| Crystal | Symmetry | System | Theory | Result |
|---|---|---|---|---|
| hexagonal HfTi2C | P63/mmc | in the Ti2AlC lattice | r²SCAN+SOC | density of states N(E) averaged over approximately E_F ± 0.2 eV 0.559 states/eV per atom |
| orthorhombic LuHfB4 | Pmmm | - | HSE | density of states N(E) averaged over approximately E_F ± 0.2 eV 0.151 states/eV per atom |
| MgNiTh2N4 | Pmm2 | - | r²SCAN+SOC | density of states N(E) averaged over approximately E_F ± 0.2 eV 0.199 states/eV per atom |
| tetragonal AgAu5 | P4/mmm | in the Au5Cu lattice | GGA-PBEsol | density of states N(E) averaged over approximately E_F ± 0.2 eV 0.264 states/eV per atom |
| cubic CuPdHfY | F-43m | - | WC | density of states N(E) averaged over approximately E_F ± 0.2 eV 0.802 states/eV per atom; average band velocity magnitude at E_F 3.563 10⁵ m/s |
| cubic Sn2Mo6O | Fm-3m | - | PBEsol+U | density of states N(E) averaged over approximately E_F ± 0.2 eV 0.641 states/eV per atom |
| triclinic TlHgF6 | P-1 | - | r²SCAN+D3(BJ)+SOC | density of states N(E) averaged over approximately E_F ± 0.2 eV 0.588 states/eV per atom |
| monoclinic TiVCN | P2/m | - | LDA | density of states N(E) averaged over approximately E_F ± 0.2 eV 0.419 states/eV per atom |
| NaRhCl6 | R-3 | - | rMS-RPBEl | density of states N(E) averaged over approximately E_F ± 0.2 eV 1.474 states/eV per atom |
| trigonal germanium ditelluride | P-3m1 | - | SCAN+rVV10 | density of states N(E) averaged over approximately E_F ± 0.2 eV 0.532 states/eV per atom; average band velocity magnitude at E_F 11.69 10⁵ m/s |
| Hf3ZrO | Pm-3m | - | BEEF-vdW | density of states N(E) averaged over approximately E_F ± 0.2 eV 0.716 states/eV per atom |
| Al3Ni2 | Immm | - | WC | density of states N(E) averaged over approximately E_F ± 0.2 eV 0.430 states/eV per atom |
| PtTe5 | P2/m | +2.25% shear strain between [010] and [100] | r²SCAN | density of states N(E) averaged over approximately E_F ± 0.2 eV 0.231 states/eV per atom; strain energy E_s 1.489 meV per atom; shear stress τ 0.729 GPa |
| hexagonal EuCsS2 | P63/mmc | - | rMS-RPBEl | density of states N(E) averaged over approximately E_F ± 0.2 eV 0.843 states/eV per atom; spin polarization near E_F 100 %; largest atomic spin magnetic moment 6.225 μ_B |
| tetragonal Ga4Ti2Lu | I4/mmm | uniaxial [001] strain of +1.2% | HSE | density of states N(E) averaged over approximately E_F ± 0.2 eV 0.495 states/eV per atom |
| orthorhombic Cu3AgNi | Imm2 | - | r²SCAN+rVV10 | density of states N(E) averaged over approximately E_F ± 0.2 eV 0.420 states/eV per atom |
| tetragonal RhNb2Ta3 | P4/mmm | - | r²SCAN+SOC | density of states N(E) averaged over approximately E_F ± 0.2 eV 0.797 states/eV per atom |
| orthorhombic ScCaGe2 | Amm2 | in the YScGe2 lattice | WC | density of states N(E) averaged over approximately E_F ± 0.2 eV 0.623 states/eV per atom; average band velocity magnitude at E_F 3.528 10⁵ m/s |
| cubic W2TiTa | Fm-3m | - | GGA-PBEsol | density of states N(E) averaged over approximately E_F ± 0.2 eV 1.137 states/eV per atom; average band velocity magnitude at E_F 5.505 10⁵ m/s; Voigt–Reuss–Hill shear modulus 71.36 GPa; E_VRH 194.3 GPa; elastic constant C11 327.1 GPa; elastic constant C12 186.7 GPa |
| tetragonal AlPd2Nb | P4/mmm | at p = 4 GPa | HISS | density of states N(E) averaged over approximately E_F ± 0.2 eV 0.433 states/eV per atom; average band velocity magnitude at E_F 6.118 10⁵ m/s |
| monoclinic Cu2Pt2AsPS4 | Cm | at p = 12 GPa | GGA-PBEsol | density of states N(E) averaged over approximately E_F ± 0.2 eV 0.049 states/eV per atom |
| triclinic TlCdF6 | P-1 | - | HSE06+D3(BJ) | density of states N(E) averaged over approximately E_F ± 0.2 eV 0.306 states/eV per atom |
| tetragonal AuBa2O4 | I4/mmm | - | LDA | density of states N(E) averaged over approximately E_F ± 0.2 eV 0.089 states/eV per atom |
| cubic AgZnZr6 | Pm-3 | - | r²SCAN+SOC | density of states N(E) averaged over approximately E_F ± 0.2 eV 1.115 states/eV per atom |